According to PBE0-D3(BJ)//ωB97X-D3(BJ), the metathesis reaction SiF2(CH3)2 + Al(CH3)3 → SiF(CH3)3 + Al(CH3)2F in the gas phase (remark: not checked against measurements) has an enthalpy of activation at 298 K (singlet pathway, from separated reactants) of 53.2 kJ mol⁻¹.
According to HSE06 (partly with r2SCAN force constants) + T-matrix and Boltzmann transport, S_Ge in zinc-blende Ge0.5Si0.5 (chemically ordered cell with 1 × 10²⁰ neutral defects per cm³, at 300 K within the relaxation time approximation) (remark: the same calculation in r2SCAN missed its lab check; rough, as its electronic state depends on the k-points; the real, disordered material conducts heat much less well; rough, as a distortion around the defect is nearly unstable; the force constants are rough) has a ν at 50% cumulative κL of 3.0 THz and a mean free path below which phonons carry 50% of the heat of 36 nm.
According to HSE06, the H_i–Ba_Hf pair in m-HfO2 (charge 0, spin 1/2, about C1 symmetry, nucleus: O with 1 O at 2.04 Å and 4 Hf at 2.12 to 2.77 Å, with the most spin) (remark: this charge is never the stable one) has a l = 1 component of the spin population in the atom's PAW sphere of 0.459 electrons.
According to PBEsol on r2SCAN geometries, an extra K atom in amorphous Cu50Zr50 (relaxed from the largest voids, mean over sites) (remark: not checked against measurements; a learned potential made the glass) has a solution energy with bulk potassium as the reference state of 3.68 eV and a solution energy at the transition state of the lowest-barrier hop (bulk K reference) of 4.57 eV.
At the DD-RSH-CAM level, As_Cd in ordered Mg0.75Cd0.25Te (P-43m) (atomically ordered alloy) shows a ZPL (h⁺ capture at q = 0) of 1.89 eV, a dFC (hole capture, initial charge state 0) of 0.95 eV, a mean phonon energy Eph for capture of a hole by the 0 charge state of 17 meV, a lower bound on the HR factor for hole capture at charge 0 of 55.1, a ΔEb (classical, nonradiative hole capture, q = 0) of 0.23 eV and a peak photon energy emitted if hole capture by the 0 charge state is radiative of 0.94 eV.
At the PBEsol ΔSCF on HSE06 geometries level, a Si atom (bonded to 1 F at 1.61 Å and 3 Si at 2.34 to 2.42 Å; bonded to the added F; 0.7 Å into the Si from the interface) at a Si dangling bond (backed by three Si, a model of the Pb1 centre) with added F (charge 0; at the interface) in a stack of SiO2 on (001) silicon (remark: atoms' shifts narrowly missed their lab check; one small model of the interface; the frozen core made Si's shifts 12% too large in test molecules) shows a ΔBE(Si 2p) vs. the interior mean of defect-free Si of 1.10 eV, a ΔE_init(Si 2p) relative to the mean binding energy inside the defect-free Si of 0.65 eV and a screening contribution to the Si 2p binding-energy shift with respect to the average inside the silicon without the defect of 0.45 eV.
At the PBE0-D3(BJ)//ωB97X-D3(BJ) level, the gas-phase ion-pair formation e⁻ + MoCl5(NiPr2) → MoCl5⁻ + NiPr2⁺ (rearranged) + e⁻ (remark: not checked against measurements) shows a thermodynamic energy threshold E_thr at 0 K of 1.64 eV.
According to HSE06 on r2SCAN geometries, a Zn atom (bonded to 3 O and 1 H; to 4 O without the defect; 1.75 Å from the defect) at an O vacancy holding one H (charge +1; as H on metal; the missing O was bonded to 5 Zn; nearest metals Zn at 2.1 Å, Zn at 2.1 Å, Zn at 2.4 Å, Zn at 2.4 Å and Zn at 2.8 Å) in amorphous gallium zinc oxide with an atomic Ga:Zn ratio of 1:5 (remark: such values missed their lab check; a learned potential made the glass) has a C_Q (e²qQ/h) of ⁶⁷Zn of 17.1 MHz.
According to HSE06//r2SCAN+rVV10, partially F-substituted Ge(100)-(2×1) with one OH and one H per dimer and all OH on the same side of the row, 3.1 OH nm⁻² exchanged for F (simulation cell with a 1.28 nm² cross-section parallel to the surface) (remark: r2SCAN+rVV10 missed its lab check on level shifts) has a ΔV_vac relative to the unmodified surface, referenced to the bulk-like potential in the slab interior of 1.03 eV.
At the transition-state theory on RPBE with r2SCAN+rVV10's prefactor level, a single Al adatom on 3% biaxially tensile-strained Au(111) (remark: not checked against measurements; the search for paths was incomplete; the adatom is metastable, as it's lower once it enters or rearranges the surface; a saddle lies slightly off the traced path; the prefactor is assumed, and may be tenfold off; only a scale, as the barrier is under 3 kT) shows a kex per path, adatom ↔ surface atom (T = 25 °C) of 4.3e+12 s⁻¹, a kex per path, adatom ↔ surface atom (T = 100 °C) of 4.5e+12 s⁻¹, a kex per path, adatom ↔ surface atom (T = 250 °C) of 4.8e+12 s⁻¹ and a kex per path, adatom ↔ surface atom (T = 400 °C) of 5e+12 s⁻¹.
At the r2SCAN level, TaN (P-6m2) (WC-type, (11-20)[0001] shear, other stress components relaxed) (remark: past the first instability in r2SCAN) shows an elastic strain energy per atom at a shear strain of 17.5% of 228.1 meV per atom, an elastic strain energy per atom at a shear strain of 21% of 311.6 meV per atom, an elastic strain energy per atom at a shear strain of 24.5% of 398.8 meV per atom and an elastic strain energy per atom at a shear strain of 28% of 485.4 meV per atom.
At the r2SCAN level, P at a vacancy trap on the Al sublattice of AlNi3 (Pm-3m) (P coordinated by 12 Ni) (remark: run without spin, though r2SCAN would give the crystal moments) shows a P LVM energy (lowest of 3 modes, fixed host) of 19 meV, a second-lowest of the three local vibrational mode energies of P (host atoms fixed) of 19 meV and a highest vibrational mode energy ħω of P (host atoms fixed) of 19 meV.
According to r2SCAN ΔSCF on r2SCAN+rVV10 geometries, a C atom (in C6H17HfN2; bonded to 3 H and N; 3.9 Å above the adsorbate-free surface's top heavy atom) of the adsorbed product of the step O-Hf(NEtMe)3* + H2 → O-HfH(NEtMe)2* + HNEtMe (earlier: Hf(NEtMe)4 binds at O-H and loses NEtMe as HNEtMe) on (101) face of alpha-cristobalite SiO2 carrying 4.9 hydroxyls per square nanometre as single silanols (surface coverage 0.61 nm⁻²) (remark: not checked against measurements; the product may have lower forms) has a C 1s CLS referenced to C bonded to 3 H and N in free Hf(NMeEt)4, average of 4 like atoms of -0.10 eV, an initial-state part of the C 1s shift relative to C bonded to 3 H and N in gaseous Hf(NEtMe)4, a mean over 4 such atoms of 0.25 eV and a final-state part of the C 1s binding-energy shift vs. the mean of 4 C atoms bonded to 3 H and N in gas-phase Hf(NEtMe)4 of -0.35 eV.
At the transition-state theory on rev-vdW-DF2 with r2SCAN+rVV10's prefactor level, a single Ir adatom on monolayer MoS2 under 1.5% of biaxial tension (remark: the same calculation in r2SCAN+rVV10 missed its lab check on barriers) shows a rate constant k_hop(25 °C) per path, easiest direction of 0.00022 s⁻¹, a rate constant k_hop(100 °C) per path, easiest direction of 0.39 s⁻¹, a rate constant k_hop(250 °C) per path, easiest direction of 2000 s⁻¹ and a rate constant k_hop(400 °C) per path, easiest direction of 230000 s⁻¹.
According to DD-PBE0 on HSE06 geometries, Hg on Mg's site in MgO (Fm-3m) (charge +2, spin 1, about Oh symmetry, nucleus: Mg with 6 O at 2.05 to 2.16 Å, 3.05 Å from the atom with the most spin, mean of 12 alike) has a net unpaired spin inside the atomic Voronoi polyhedron of -0.004 electrons.
At the r2SCAN level, V_O with added Cl near the a-HfO2/a-SiO2 interface (at a depth of 5.5 Å in amorphous HfO2 from interface 1) (remark: one site in one model; a lower structure may be missing; not checked against measurements) shows a binding energy of Cl relative to a free Cl atom (positive if bound), charge state +2 before and after binding of 1.30 eV, a detachment energy of chlorine as a free atom when the Fermi level lies at the valence band edge of amorphous HfO2 of 1.36 eV and a Cl binding energy with EF at midgap of a-HfO2 (free-atom reference, positive = bound) of 3.59 eV.